* 2×1-reconstructed Ge(100) slab with both atoms of every dimer singly H-terminated, surface Ge atom (bonded to H and 3 Ge; level with the surface's top heavy atom; one of 8 alike): r²SCAN ΔSCF on r²SCAN+rVV10 geometries (remark: a 3p hole stands in for the 3d one) E_B(Ge 3d5/2) (E_vac = 0, calibrated to one experimental line) 33.81 eV, XPS chemical shift of Ge 3d5/2 from the substrate component 0.15 eV, Ge 3d5/2 initial-state shift vs. the substrate line -0.04 eV, relaxation contribution to the Ge 3d5/2 chemical shift with respect to the substrate peak 0.19 eV
* clean p(2×2)-reconstructed Si0.5Ge0.5(100) surface with asymmetric dimers, surface Ge atom (bonded to Si and Ge, and to Mo of the adsorbate; 0.5 Å below the adsorbate-free surface's top heavy atom) beside reacted MoO2Cl2 (split into ClMoO2 (on Ge and Si) and Cl (on Si)), at a coverage of 0.82/nm²: r²SCAN ΔSCF on r²SCAN+rVV10 geometries (remark: its lab check passed, but had no case like this; one random arrangement of the alloy; a 3p hole stands in for the 3d one; other products may be lower) Ge 3d5/2 core-electron binding energy (CEBE) from the adsorbate-free substrate's vacuum level on a scale anchored to one measured line 34.39 eV, XPS chemical shift of Ge 3d5/2 from the substrate component 0.48 eV, Ge 3d5/2 initial-state shift vs. the substrate line 0.56 eV, relaxation contribution to the Ge 3d5/2 chemical shift with respect to the substrate peak -0.08 eV
* gaseous germylene (GeH2), Ge atom (bonded to 2 H), molecule in isolation: PBEsol ΔSCF on r²SCAN+rVV10 geometries (remark: a 3p hole stands in for the 3d one) E_B(Ge 3d5/2) (E_vac = 0, calibrated to one experimental line) 37.60 eV, Ge 3d5/2 core-level shift with respect to Ge bound to 4 H atoms in gaseous GeH4 0.75 eV
* clean Rh(111), Ge atom (bonded to 3 Rh of the surface) of reacted GeCl4 (split into Ge (on Rh) and 4 × Cl (on Rh)), at a coverage of 1.01/nm²: r²SCAN ΔSCF on r²SCAN+rVV10 geometries (remark: its lab check passed, but had no case like this; a 3p hole stands in for the 3d one; other products may be lower) Ge 3d5/2 binding energy (referenced to the Fermi level, calibrated to one measured line) 28.45 eV
* hydroxyl-terminated α-Al2O3(0001) at a bridging OH coverage of 15.3 nm⁻², Ge atom (bonded to 2 H, and to O of the surface) of intact adsorbed GeH2, at a coverage of 0.73/nm²: PBEsol ΔSCF on r²SCAN+rVV10 geometries (remark: its lab check passed, but had no case like this; a 3p hole stands in for the 3d one) Ge 3d5/2 core-electron binding energy (CEBE) from the adsorbate-free substrate's vacuum level on a scale anchored to one measured line 34.03 eV
* clean Mo(110), Ge atom (in GeH; bonded to H, and to 4 Mo of the surface) of reacted GeH4 (split into GeH (on Mo) and 3 × H (on Mo)), at a coverage of 0.89/nm²: RPBE ΔSCF on r²SCAN+rVV10 geometries (remark: its lab check passed, but had no case like this; a 3p hole stands in for the 3d one; other products may be lower) Ge 3d5/2 binding energy (referenced to the Fermi level, calibrated to one measured line) 28.57 eV
* bare RuAl (110) substrate, Ge atom (in ClGe; bonded to Cl, and to 2 Ru of the surface) of reacted GeCl4 (split into ClGe (on Ru) and 3 × Cl (on Al and Ru)), at a coverage of 1.00/nm²: RPBE ΔSCF on r²SCAN+rVV10 geometries (remark: its lab check passed, but had no case like this; a 3p hole stands in for the 3d one; other products may be lower) Ge 3d5/2 binding energy (referenced to the Fermi level, calibrated to one measured line) 29.38 eV
* gaseous bis(1-dimethylamino-2-methyl-2-propoxo)germanium (Ge(dmamp)2), Ge atom (bonded to 2 O and N), molecule in isolation: r²SCAN ΔSCF on r²SCAN+rVV10 geometries (remark: a 3p hole stands in for the 3d one) E_B(Ge 3d5/2) (E_vac = 0, calibrated to one experimental line) 34.71 eV, Ge 3d5/2 core-level shift with respect to Ge bound to 4 H atoms in gaseous GeH4 -2.14 eV, initial-state contribution to the germanium 3d5/2 chemical shift from germanium with 4 bonded hydrogen neighbours in GeH4 vapour -1.28 eV, screening term in ΔE_B(Ge 3d5/2) relative to Ge bound to 4 H in GeH4(g) -0.86 eV
* fluorinated (110) face of rutile-phase GeO2 carrying 5.6 terminal and 5.6 bridging fluorine atoms per square nanometer, surface Ge atom (bonded to F and 5 O; 1.7 Å below the surface's top heavy atom; one of 6 alike): r²SCAN ΔSCF on r²SCAN+rVV10 geometries (remark: its lab check passed, but had no case like this; a 3p hole stands in for the 3d one) E_B(Ge 3d5/2) (E_vac = 0, calibrated to one experimental line) 39.65 eV, XPS chemical shift of Ge 3d5/2 from the substrate component -0.12 eV, Ge 3d5/2 initial-state shift vs. the substrate line -0.46 eV, relaxation contribution to the Ge 3d5/2 chemical shift with respect to the substrate peak 0.34 eV
* gaseous bis(bis(trimethylsilyl)amido)germanium (Ge(hmds)2), Ge atom (bonded to 2 N), molecule in isolation: r²SCAN ΔSCF on r²SCAN+rVV10 geometries (remark: a 3p hole stands in for the 3d one) E_B(Ge 3d5/2) (E_vac = 0, calibrated to one experimental line) 35.60 eV, Ge 3d5/2 core-level shift with respect to Ge bound to 4 H atoms in gaseous GeH4 -1.25 eV, initial-state contribution to the germanium 3d5/2 chemical shift from germanium with 4 bonded hydrogen neighbours in GeH4 vapour -0.18 eV, screening term in ΔE_B(Ge 3d5/2) relative to Ge bound to 4 H in GeH4(g) -1.07 eV
* clean Ir(111), Ge atom (in GeH; bonded to H, and to 3 Ir of the surface) of reacted GeH4 (split into GeH (on Ir) and 3 × H (on Ir)), at a coverage of 0.98/nm²: r²SCAN ΔSCF on r²SCAN+rVV10 geometries (remark: its lab check passed, but had no case like this; a 3p hole stands in for the 3d one; other products may be lower) Ge 3d5/2 binding energy (referenced to the Fermi level, calibrated to one measured line) 29.31 eV
* α-cristobalite SiO2(101) with 4.9 single silanols per nm², Ge atom (in Cl3GeH2HfO3; bonded to 3 O, and to O of the surface) of the adsorbed product of the step Ge-O-H* + HfCl4 → Ge-O-HfCl3* + HCl (earlier: GeCl4 binds at O-H and loses Cl as HCl, then H2O replaces the grafted group's Cl with OH, releasing HCl (three times)), coverage 0.61 per nm²: r²SCAN ΔSCF on r²SCAN+rVV10 geometries (remark: its lab check passed, but had no case like this; a 3p hole stands in for the 3d one; the product may have lower forms) Ge 3d5/2 core-electron binding energy (CEBE) from the adsorbate-free substrate's vacuum level on a scale anchored to one measured line 37.81 eV
* Ru(0001) slab with an ordered (2×2) overlayer of O adatoms in threefold hcp positions (¼ monolayer), Ge atom (in GeH3; bonded to 3 H, and to 3 Ru of the surface) of reacted GeH4 (split into GeH3 (on Ru) and H (on Ru)), at a coverage of 0.99/nm²: PBEsol ΔSCF on r²SCAN+rVV10 geometries (remark: its lab check passed, but had no case like this; a 3p hole stands in for the 3d one; other products may be lower) Ge 3d5/2 binding energy (referenced to the Fermi level, calibrated to one measured line) 29.26 eV
* gaseous tetrakis(dimethylamino)germane (Ge(NMe2)4), Ge atom (bonded to 4 N), molecule in isolation: HSE06 ΔSCF on r²SCAN+rVV10 geometries (remark: a 3p hole stands in for the 3d one) E_B(Ge 3d5/2) (E_vac = 0, calibrated to one experimental line) 35.94 eV, Ge 3d5/2 core-level shift with respect to Ge bound to 4 H atoms in gaseous GeH4 -0.91 eV
* gaseous germanium tetrachloride (GeCl4), Ge atom (bonded to 4 Cl), isolated molecule: PBEsol ΔSCF on r²SCAN+rVV10 geometries (remark: a 3p hole stands in for the 3d one) E_B(Ge 3d5/2) (E_vac = 0, calibrated to one experimental line) 39.26 eV, Ge 3d5/2 core-level shift with respect to Ge bound to 4 H atoms in gaseous GeH4 2.41 eV
* clean Cu(111), Ge atom (in Ge2H5; bonded to 3 H and Ge) of reacted Ge2H6 (split into Ge2H5 (on Cu) and H (on Cu)), at a coverage of 1.14/nm²: PBEsol ΔSCF on r²SCAN+rVV10 geometries (remark: its lab check passed, but had no case like this; a 3p hole stands in for the 3d one; other products may be lower) Ge 3d5/2 binding energy (referenced to the Fermi level, calibrated to one measured line) 29.65 eV
* pristine (001) facet of C54-type TiSi2, Ge atom (bonded to 4 H, and to 2 Si and 2 Ti of the surface) of intact adsorbed GeH4, at a coverage of 0.64/nm²: RPBE ΔSCF on r²SCAN+rVV10 geometries (remark: its lab check passed, but had no case like this; the thin slab distorts; the surface is metastable, as it has a lower form; partly dissociated, with a bond stretched by over 18%; a 3p hole stands in for the 3d one; at best metastable, as a reacted form is lower) Ge 3d5/2 binding energy (referenced to the Fermi level, calibrated to one measured line) 29.93 eV
* gaseous germanium tetrafluoride (GeF4), Ge atom (bonded to 4 F), molecule in isolation: RPBE ΔSCF on r²SCAN+rVV10 geometries (remark: a 3p hole stands in for the 3d one) E_B(Ge 3d5/2) (E_vac = 0, calibrated to one experimental line) 40.81 eV, Ge 3d5/2 core-level shift with respect to Ge bound to 4 H atoms in gaseous GeH4 3.96 eV